First-principles data

the reaction Al(C2H5)(Cp)* → Al(C2H5)* + (Cp)* on Al/Ru-terminated RuAl(110)
functional: harmonic transition-state theory on RPBE//rev-vdW-DF2
log10 of the backward rate constant in s⁻¹ (300 °C, per site at unit coverages): 7.5

the reaction CH3CH2I* → CH2CH2I* + H* on Ru(0001) precovered with 2.9 CH2CHCH2 per nm², 1.02 nm² cell
functional: harmonic transition-state theory on r2SCAN+rVV10//rev-vdW-DF2
remark: the same calculation in rev-vdW-DF2 missed its lab check on clean surfaces' barriers; an adsorbed state may be short-lived
log10 of the backward rate constant in s⁻¹ (300 °C, per site at unit coverages): 6.9

elementary step Si2H6_ad → 2 SiH3_ad on Mo(321) with a Cl precoverage of 7.2 × 10¹⁴ atoms/cm², surface cell area 1.11 nm²
functional: harmonic transition-state theory on optB88-vdW//rev-vdW-DF2
remark: the same calculation in rev-vdW-DF2 missed its lab check on clean surfaces' barriers; the layer rearranges into a higher form than its reference, and a lower one may exist; only an estimate, as no saddle converged
log10 of the backward rate constant in s⁻¹ (300 °C, per site at unit coverages): -12.4
log10 of the reaction probability per collision from the gas (300 °C, if the layer doesn't block it): -2.0

reaction Ir(EtCp)* + O* → Ir(cyclo[C(CH2CH2)CHCHCHCH])* + OH* on Ir(100)
functional: harmonic transition-state theory on optB88-vdW//rev-vdW-DF2
remark: the same calculation in rev-vdW-DF2 missed its lab check on barriers; an adsorbate's ring lies on the surface, and has nearly left its metal
log10 of the backward rate constant in s⁻¹ (300 °C, per site at unit coverages): 0.0

CH4* → CH3* + H* on Si-terminated Mo3Si(110) with 7.4 CH3 nm⁻² preadsorbed, surface cell area 1.35 nm²
functional: harmonic transition-state theory on rev-vdW-DF2
remark: this method missed its lab check on clean surfaces' barriers; the layer rearranges into a lower form than its reference; the layer has a lower arrangement that the search missed; the barrier may be too high, as the path starts above the reactants' lowest state; the layer rearranges into a higher form than its reference, and a lower one may exist
log10 of the backward rate constant in s⁻¹ (300 °C, per site at unit coverages): 9.2

the reaction Rh(cyclo[C(CHCH3)CHCHCHCH])(chd)* → Rh(chd)* + cyclo[C(CHCH3)CHCHCHCH]* on Rh(111), chd: 1,3-cyclohexadiene
functional: harmonic transition-state theory on RPBE//rev-vdW-DF2
log10 of the backward rate constant in s⁻¹ (300 °C, per site at unit coverages): -1.9

reaction SiHCl3* → SiHCl2* + Cl* on Si-terminated IrSi(011) (axes b < a < c) precovered with 2.5 CH2CHCH2 per nm², surface cell area 1.57 nm²
functional: harmonic transition-state theory on RPBE//rev-vdW-DF2
remark: the barrier may be too high, as the path starts above the reactants' lowest state; the layer rearranges into a higher form than its reference, and a lower one may exist; the saddle is mainly another motion than the bond's breaking; further bonds break past the saddle
log10 of the backward rate constant in s⁻¹ (300 °C, per site at unit coverages): 1.1
log10 of the reaction probability per collision from the gas (300 °C, if the layer doesn't block it): -17.2

decomposition of SiF3CH3* into SiF2CH3* and F* over the Mo/Si-terminated (110) facet of MoSi2 in its tetragonal phase
functional: harmonic transition-state theory on RPBE//rev-vdW-DF2
remark: DFT didn't follow the whole path
log10 of the backward rate constant in s⁻¹ (300 °C, per site at unit coverages): 4.7
log10 of the reaction probability per collision from the gas (300 °C): -13.3

elementary step SiH3Cl(ads) → SiH3(ads) + Cl(ads) on PF3-precovered (2.9 nm⁻²) δ-Ni2Si(100) with Ni termination, indexed in the b < a < c setting, surface cell area 1.05 nm²
functional: harmonic transition-state theory on RPBE//rev-vdW-DF2
remark: the layer rearranges into a higher form than its reference, and a lower one may exist; the barrier may be too high, as the path starts above the reactants' lowest state
log10 of the backward rate constant in s⁻¹ (300 °C, per site at unit coverages): 4.1